First-principles data

barium manganese oxide Ba2MnO4 (space group Pnma)
functional: DFT (r2SCAN)
average volume per atom: 17 Å³/atom

La3Ga3Al2SnO14 (space group P321)
functional: DFT (r2SCAN)
formation energy from the elements: -2.9 eV/atom

Cu2NiO6Te (space group Ibca)
functional: r2SCAN+U+rVV10
theoretical density: 6.30 g/cm³
signed distance to the hull of all other phases (positive above): 14 meV per atom

(112)-oriented GeIn2Se surface (space group P-4m2)
functional: DFT (r2SCAN)
specific surface energy: 0.5 J/m2

Ti2Si2O7 (space group C2/m)
functional: DFT (r2SCAN)
average volume per atom: 11 Å³/atom

Ga4SnSb2Se (space group I-42m)
functional: hybrid DFT (HSE06)
theoretical minimum direct band gap: 0.67 eV
theoretical band gap in the presence of spin-orbit coupling: 0.53 eV

(11-22)-oriented intermetallic Mg2Ga surface (space group P-62c)
functional: DFT (r2SCAN)
specific surface energy: 0.7 J/m2

irarsite (AsIrS) (space group P213)
functional: hybrid DFT (HSE06)
theoretical band gap: 2.5 eV